Simulation summary

G0W0@ωB97X-D3(BJ)//ωB97X-D3(BJ) predicts that gaseous C4F10 (name: decafluorobutane) (remark: not checked against measurements) has a binding energy of occupied level 11 (counted from the highest, with levels of like energy grouped) of 20.6 eV, a binding energy of occupied level 12 (counted from the highest, with levels of like energy grouped) of 21.2 eV, a binding energy of occupied level 13 (counted from the highest, with levels of like energy grouped) of 21.4 eV, a binding energy of occupied level 14 (counted from the highest, with levels of like energy grouped) of 21.9 eV, a binding energy of occupied level 15 (counted from the highest, with levels of like energy grouped) of 23.3 eV and a binding energy of occupied level 16 (counted from the highest, with levels of like energy grouped) of 24.2 eV.